{"compound": "free pair of neutral chlorine and tin atoms", "system": "lowest electronic state found, unrestricted calculation", "method": "scalar-relativistic r²SCAN", "expectation value of the total spin-squared operator S² at r = 0.25 Å": 0.75, "expectation value of the total spin-squared operator S² at r = 0.3 Å": 0.75, "expectation value of the total spin-squared operator S² at r = 0.35 Å": 0.75, "expectation value of the total spin-squared operator S² at r = 0.4 Å": 0.75, "expectation value of the total spin-squared operator S² at r = 0.45 Å": 3.75, "expectation value of the total spin-squared operator S² at r = 0.5 Å": 3.76}
{"compound": "free pair of neutral argon and copper atoms", "system": "lowest electronic state found, unrestricted calculation", "method": "scalar-relativistic r²SCAN", "expectation value of the total spin-squared operator S² at r = 0.5 Å": 0.76, "expectation value of the total spin-squared operator S² at r = 0.6 Å": 0.76, "expectation value of the total spin-squared operator S² at r = 0.7 Å": 0.75, "expectation value of the total spin-squared operator S² at r = 0.8 Å": 0.75, "expectation value of the total spin-squared operator S² at r = 0.9 Å": 0.75, "expectation value of the total spin-squared operator S² at r = 1 Å": 0.75}
{"compound": "free pair of neutral antimony and lutetium atoms", "system": "lowest electronic state found, unrestricted calculation", "method": "scalar-relativistic r²SCAN", "expectation value of the total spin-squared operator S² at r = 0.9 Å": 2.01, "expectation value of the total spin-squared operator S² at r = 1 Å": 2.01, "expectation value of the total spin-squared operator S² at r = 1.1 Å": 2.01, "expectation value of the total spin-squared operator S² at r = 1.2 Å": 2.01, "expectation value of the total spin-squared operator S² at r = 1.3 Å": 2.01, "expectation value of the total spin-squared operator S² at r = 1.4 Å": 2.01}
{"compound": "free pair of neutral chlorine and xenon atoms", "system": "lowest electronic state found, unrestricted calculation", "method": "scalar-relativistic r²SCAN", "expectation value of the total spin-squared operator S² at r = 0.25 Å": 1.55, "expectation value of the total spin-squared operator S² at r = 0.3 Å": 3.75, "expectation value of the total spin-squared operator S² at r = 0.35 Å": 3.75, "expectation value of the total spin-squared operator S² at r = 0.4 Å": 0.76, "expectation value of the total spin-squared operator S² at r = 0.45 Å": 0.76, "expectation value of the total spin-squared operator S² at r = 0.5 Å": 3.76}
{"compound": "an isolated pair of neutral Be and Cs atoms", "system": "lowest electronic state found, spin-unrestricted", "method": "scalar-relativistic r²SCAN", "expectation value of the total spin-squared operator S² at r = 1.5 Å": 3.76, "expectation value of the total spin-squared operator S² at r = 1.6 Å": 3.76, "expectation value of the total spin-squared operator S² at r = 1.8 Å": 3.75, "expectation value of the total spin-squared operator S² at r = 2 Å": 3.75, "expectation value of the total spin-squared operator S² at r = 2.2 Å": 0.78, "expectation value of the total spin-squared operator S² at r = 2.4 Å": 0.77}
{"compound": "free pair of neutral boron and arsenic atoms", "system": "lowest electronic state found, unrestricted calculation", "method": "scalar-relativistic r²SCAN", "expectation value of the total spin-squared operator S² at r = 1.4 Å": 0.00, "expectation value of the total spin-squared operator S² at r = 1.5 Å": 0.00, "expectation value of the total spin-squared operator S² at r = 1.6 Å": 2.01}
{"compound": "free pair of neutral zinc and molybdenum atoms", "system": "lowest electronic state found, unrestricted calculation", "method": "scalar-relativistic r²SCAN", "expectation value of the total spin-squared operator S² at r = 0.3 Å": 2.01, "expectation value of the total spin-squared operator S² at r = 0.35 Å": 0.00, "expectation value of the total spin-squared operator S² at r = 0.4 Å": 0.00, "expectation value of the total spin-squared operator S² at r = 0.45 Å": 0.00, "expectation value of the total spin-squared operator S² at r = 0.5 Å": 0.00, "expectation value of the total spin-squared operator S² at r = 0.6 Å": 2.02}
{"compound": "an isolated pair of neutral F and Sc atoms", "system": "lowest electronic state found, spin-unrestricted", "method": "scalar-relativistic r²SCAN", "expectation value of the total spin-squared operator S² at r = 1.5 Å": 0.00}
{"compound": "free pair of neutral sulfur and tantalum atoms", "system": "lowest electronic state found, unrestricted calculation", "method": "scalar-relativistic r²SCAN", "expectation value of the total spin-squared operator S² at r = 2 Å": 1.35}
{"compound": "free pair of neutral xenon and hafnium atoms", "system": "lowest electronic state found, unrestricted calculation", "method": "scalar-relativistic r²SCAN", "expectation value of the total spin-squared operator S² at r = 0.4 Å": 2.01, "expectation value of the total spin-squared operator S² at r = 0.45 Å": 1.00, "expectation value of the total spin-squared operator S² at r = 0.5 Å": 2.00, "expectation value of the total spin-squared operator S² at r = 0.6 Å": 0.00, "expectation value of the total spin-squared operator S² at r = 0.7 Å": 0.00, "expectation value of the total spin-squared operator S² at r = 0.8 Å": 0.00}
{"compound": "free pair of neutral neon and osmium atoms", "system": "lowest electronic state found, unrestricted calculation", "method": "scalar-relativistic r²SCAN", "expectation value of the total spin-squared operator S² at r = 2 Å": 6.01, "expectation value of the total spin-squared operator S² at r = 2.2 Å": 6.01, "expectation value of the total spin-squared operator S² at r = 2.4 Å": 6.02, "expectation value of the total spin-squared operator S² at r = 2.6 Å": 6.02, "expectation value of the total spin-squared operator S² at r = 2.8 Å": 6.02, "expectation value of the total spin-squared operator S² at r = 3 Å": 6.02}
{"compound": "an isolated pair of neutral Be and Ru atoms", "system": "lowest electronic state found, spin-unrestricted", "method": "scalar-relativistic r²SCAN", "expectation value of the total spin-squared operator S² at r = 0.9 Å": 0.00, "expectation value of the total spin-squared operator S² at r = 1 Å": 0.00, "expectation value of the total spin-squared operator S² at r = 1.1 Å": 2.02, "expectation value of the total spin-squared operator S² at r = 1.2 Å": 2.01, "expectation value of the total spin-squared operator S² at r = 1.3 Å": 2.10, "expectation value of the total spin-squared operator S² at r = 1.4 Å": 2.15}
{"compound": "free pair of neutral tin and gold atoms", "system": "lowest electronic state found, unrestricted calculation", "method": "scalar-relativistic r²SCAN", "expectation value of the total spin-squared operator S² at r = 0.9 Å": 0.75, "expectation value of the total spin-squared operator S² at r = 1 Å": 0.76, "expectation value of the total spin-squared operator S² at r = 1.1 Å": 0.76, "expectation value of the total spin-squared operator S² at r = 1.2 Å": 3.76, "expectation value of the total spin-squared operator S² at r = 1.3 Å": 3.76, "expectation value of the total spin-squared operator S² at r = 1.4 Å": 3.76}
{"compound": "free pair of neutral sodium and magnesium atoms", "system": "lowest electronic state found, unrestricted calculation", "method": "scalar-relativistic r²SCAN", "expectation value of the total spin-squared operator S² at r = 2.4 Å": 0.77, "expectation value of the total spin-squared operator S² at r = 2.6 Å": 0.77, "expectation value of the total spin-squared operator S² at r = 2.8 Å": 0.77, "expectation value of the total spin-squared operator S² at r = 3 Å": 0.77}
{"compound": "an isolated pair of neutral Te and Pb atoms", "system": "lowest electronic state found, spin-unrestricted", "method": "scalar-relativistic r²SCAN", "expectation value of the total spin-squared operator S² at r = 0.9 Å": 0.33, "expectation value of the total spin-squared operator S² at r = 1 Å": 0.00, "expectation value of the total spin-squared operator S² at r = 1.1 Å": 0.00, "expectation value of the total spin-squared operator S² at r = 1.2 Å": 0.00, "expectation value of the total spin-squared operator S² at r = 1.3 Å": 0.00, "expectation value of the total spin-squared operator S² at r = 1.4 Å": 0.00}
{"compound": "free pair of neutral neon and krypton atoms", "system": "lowest electronic state found, unrestricted calculation", "method": "scalar-relativistic r²SCAN", "expectation value of the total spin-squared operator S² at r = 1.6 Å": 0.00, "expectation value of the total spin-squared operator S² at r = 1.8 Å": 0.00, "expectation value of the total spin-squared operator S² at r = 2 Å": 0.00, "expectation value of the total spin-squared operator S² at r = 2.2 Å": 0.00, "expectation value of the total spin-squared operator S² at r = 2.4 Å": 0.00, "expectation value of the total spin-squared operator S² at r = 2.6 Å": 0.00}
{"compound": "free pair of neutral zinc and cadmium atoms", "system": "lowest electronic state found, unrestricted calculation", "method": "scalar-relativistic r²SCAN", "expectation value of the total spin-squared operator S² at r = 2.4 Å": 0.00, "expectation value of the total spin-squared operator S² at r = 2.6 Å": 0.00, "expectation value of the total spin-squared operator S² at r = 2.8 Å": 0.00, "expectation value of the total spin-squared operator S² at r = 3 Å": 0.00}
{"compound": "free pair of neutral oxygen and tantalum atoms", "system": "lowest electronic state found, unrestricted calculation", "method": "scalar-relativistic r²SCAN", "expectation value of the total spin-squared operator S² at r = 0.2 Å": 0.75, "expectation value of the total spin-squared operator S² at r = 0.25 Å": 0.75, "expectation value of the total spin-squared operator S² at r = 0.3 Å": 0.75, "expectation value of the total spin-squared operator S² at r = 0.35 Å": 0.75, "expectation value of the total spin-squared operator S² at r = 0.4 Å": 0.75, "expectation value of the total spin-squared operator S² at r = 0.45 Å": 0.75}
{"compound": "an isolated pair of neutral Zr and Cs atoms", "system": "lowest electronic state found, spin-unrestricted", "method": "scalar-relativistic r²SCAN", "expectation value of the total spin-squared operator S² at r = 0.8 Å": 0.76, "expectation value of the total spin-squared operator S² at r = 0.9 Å": 3.76, "expectation value of the total spin-squared operator S² at r = 1 Å": 3.76, "expectation value of the total spin-squared operator S² at r = 1.1 Å": 3.76, "expectation value of the total spin-squared operator S² at r = 1.2 Å": 0.77, "expectation value of the total spin-squared operator S² at r = 1.3 Å": 8.76}
{"compound": "free pair of neutral selenium and iridium atoms", "system": "lowest electronic state found, unrestricted calculation", "method": "scalar-relativistic r²SCAN", "expectation value of the total spin-squared operator S² at r = 0.8 Å": 0.75, "expectation value of the total spin-squared operator S² at r = 0.9 Å": 0.75, "expectation value of the total spin-squared operator S² at r = 1 Å": 3.76, "expectation value of the total spin-squared operator S² at r = 1.1 Å": 3.76, "expectation value of the total spin-squared operator S² at r = 1.2 Å": 0.76, "expectation value of the total spin-squared operator S² at r = 1.3 Å": 0.76}
{"compound": "free pair of neutral antimony and iodine atoms", "system": "lowest electronic state found, unrestricted calculation", "method": "scalar-relativistic r²SCAN", "expectation value of the total spin-squared operator S² at r = 1.4 Å": 2.01, "expectation value of the total spin-squared operator S² at r = 1.5 Å": 2.01, "expectation value of the total spin-squared operator S² at r = 1.6 Å": 2.01, "expectation value of the total spin-squared operator S² at r = 1.8 Å": 2.01, "expectation value of the total spin-squared operator S² at r = 2 Å": 2.01, "expectation value of the total spin-squared operator S² at r = 2.2 Å": 2.01}
{"compound": "free pair of neutral neon and gallium atoms", "system": "lowest electronic state found, unrestricted calculation", "method": "scalar-relativistic r²SCAN", "expectation value of the total spin-squared operator S² at r = 0.45 Å": 0.75, "expectation value of the total spin-squared operator S² at r = 0.5 Å": 3.75, "expectation value of the total spin-squared operator S² at r = 0.6 Å": 3.75, "expectation value of the total spin-squared operator S² at r = 0.7 Å": 3.75, "expectation value of the total spin-squared operator S² at r = 0.8 Å": 0.77, "expectation value of the total spin-squared operator S² at r = 0.9 Å": 0.76}
{"compound": "free pair of neutral cobalt and silver atoms", "system": "lowest electronic state found, unrestricted calculation", "method": "scalar-relativistic r²SCAN", "expectation value of the total spin-squared operator S² at r = 1.3 Å": 2.02, "expectation value of the total spin-squared operator S² at r = 1.4 Å": 2.04, "expectation value of the total spin-squared operator S² at r = 1.5 Å": 2.03, "expectation value of the total spin-squared operator S² at r = 1.6 Å": 2.02, "expectation value of the total spin-squared operator S² at r = 1.8 Å": 2.02, "expectation value of the total spin-squared operator S² at r = 2 Å": 2.03}
{"compound": "an isolated pair of neutral Ta and Ir atoms", "system": "lowest electronic state found, spin-unrestricted", "method": "scalar-relativistic r²SCAN", "expectation value of the total spin-squared operator S² at r = 1 Å": 2.09, "expectation value of the total spin-squared operator S² at r = 1.1 Å": 2.03, "expectation value of the total spin-squared operator S² at r = 1.2 Å": 2.01, "expectation value of the total spin-squared operator S² at r = 1.3 Å": 2.01, "expectation value of the total spin-squared operator S² at r = 1.4 Å": 0.76, "expectation value of the total spin-squared operator S² at r = 1.5 Å": 0.78}